First-principles data

Q: What does MACE-MPA-0 (machine-learned potential) give for Mg2IrAl3 [P63/mmc] (remark: without LO-TO splitting)?
A: The top zone-centre optical mode is 430 cm-1.

Q: What does PET-OMAD-S (machine-learned potential) give for GaAlSSe2 [Cc] (remark: without LO-TO splitting)?
A: The top zone-centre optical mode is 467 cm-1.

Task: estimate the EAM (force field) result for Fe5Pt2PdNi2 [Pmmm] (remark: without LO-TO splitting).
Answer: top zone-centre optical mode 273 cm-1

Q: What does PET-MAD-S 1.6 (machine-learned potential) give for Sc2Pd2Ge3 [Cmcm] (remark: without LO-TO splitting)?
A: The top zone-centre optical mode is 295 cm-1.

Task: estimate the GGA-PBEsol result for Ca2Zr3O8 [C2/m] (remark: without LO-TO splitting).
Answer: top zone-centre optical mode 642 cm-1

Q: What does MACE-MPA-0 (machine-learned potential) give for NaLi4NBr2 [R-3m] (remark: without LO-TO splitting)?
A: The top zone-centre optical mode is 669 cm-1.

Q: What does GGA-PBEsol give for MoIrAl [Imma] (remark: without LO-TO splitting)?
A: The top zone-centre optical mode is 378 cm-1.

Q: What does PET-OMat-S (machine-learned potential) give for RhNiAl2 [Fm-3m] (remark: without LO-TO splitting)?
A: The top zone-centre optical mode is 323 cm-1.

Q: What does PET-OMat-S (machine-learned potential) give for YCo2AlC [Cmcm] (remark: without LO-TO splitting)?
A: The top zone-centre optical mode is 909 cm-1.

Task: estimate the GGA-PBEsol result for Ta3Pt4 [I4/mmm] (remark: without LO-TO splitting).
Answer: top zone-centre optical mode 187 cm-1

Task: estimate the MACE-MPA-0 (machine-learned potential) result for Nb4InC2Bi [P-6m2] (remark: without LO-TO splitting).
Answer: top zone-centre optical mode 470 cm-1

Task: estimate the MACE-MPA-0 (machine-learned potential) result for La6NO5 [C2/m] (remark: without LO-TO splitting).
Answer: top zone-centre optical mode 320 cm-1